Calculated properties

TM gives the neutral Va_Ta defect in trigonal TaSn3S2Se6 (No. 156) (48-atom host supercell, chemical potentials taken from the elemental phases) (remark: doubtful: it includes the strain energy of another functional's geometry) a formation energy of 2.58 eV. r2SCAN meta-GGA gives the neutral Pd_i defect in rhombohedral Pd8AuSn6 (No. 148) (30-atom host supercell, chemical potentials taken from the elemental phases) a formation energy of -0.73 eV. DFT (PBEsol) gives the neutral Ru_V defect (next to 2 Ru and 6 V) in cubic V7Ru (No. 229) (32-atom host supercell, Ru-rich regime) a formation energy of -0.91 eV. r2SCAN meta-GGA predicts that the neutral N_i defect in triclinic Ag4Al7 (No. 1) (33-atom host supercell, Al-rich regime) has a formation energy of -0.70 eV.